Crystal	Space group	System	Theory	Theoretical energy band gap [eV]
C$_{2}$H$_{4}$Sb$_{4}$	P2$_{1}$/c	-1% (010) biaxial strain	HSE06+D3(BJ)	0.00
B2 lanthanum phosphide	-	-	HSE06	0.00